DFT results

crystal & symmetry & case & theory & remark & result \\
\hline
Er-Ag-In compound ErAg2In & #225 & - & r2SCAN meta-GGA & - & DOS near E$_{F}$ (about ±0.2 eV) 1.625 states/eV per atom; spin polarization near the Fermi level -79.09 %; largest single-site spin moment (m$_{max}$) 2.853 Bohr magnetons \\
Mg$_{2}$Y$_{3}$In & P4/mmm & - & AM05 & - & DOS near E$_{F}$ (about ±0.2 eV) 1.036 states/eV per atom \\
Y$_{2}$IrSi(010) surface & Amm2 & d$_{slab}$ = 8.3 Å & GGA-PBEsol & - & DOS near E$_{F}$ (about ±0.2 eV) 0.807 states/eV per atom \\
TaAs2 & I4/mmm & (100) surface, 10.2 Å film & r2SCAN meta-GGA & - & DOS near E$_{F}$ (about ±0.2 eV) 0.684 states/eV per atom \\
VIr$_{3}$(0001) surface & P6$_{3}$/mmc & d$_{slab}$ = 6.5 Å & r2SCAN meta-GGA & - & DOS near E$_{F}$ (about ±0.2 eV) 1.040 states/eV per atom \\
PdAu8 & I4/mmm & (110) surface, 6.1 Å film & HSE06 hybrid DFT & doubtful & DOS near E$_{F}$ (about ±0.2 eV) 0.272 states/eV per atom \\
Ca$_{4}$AuSnN$_{2}$ & Amm2 & - & r2SCAN+D3(BJ) & - & DOS near E$_{F}$ (about ±0.2 eV) 0.234 states/eV per atom \\
CaInN & - & (100) film, about 11 Å thick (on the ordered crystal's own axes), with Ag for the outermost In & HISS & - & DOS near E$_{F}$ (about ±0.2 eV) 0.342 states/eV per atom \\
SrMn2C2 & I4/mmm & (100) surface, 3.5 Å film & optB88-vdW & - & DOS near E$_{F}$ (about ±0.2 eV) 0.516 states/eV per atom; spin polarization near the Fermi level 6.38 %; largest single-site spin moment (m$_{max}$) 1.293 Bohr magnetons \\
Sc$_{2}$InS(11$\bar{2}$0) surface & R3m & d$_{slab}$ = 7.0 Å & r2SCAN meta-GGA & - & DOS near E$_{F}$ (about ±0.2 eV) 0.766 states/eV per atom \\
Sc$_{3}$AuGa$_{2}$(110) surface & P4/mmm & d$_{slab}$ = 4.8 Å & rev-vdW-DF2 & doubtful & DOS near E$_{F}$ (about ±0.2 eV) 1.238 states/eV per atom \\
TaW$_{2}$MoN$_{4}$ & P$\bar{6}$m2 & - & HSE06 hybrid DFT & - & DOS near E$_{F}$ (about ±0.2 eV) 0.289 states/eV per atom \\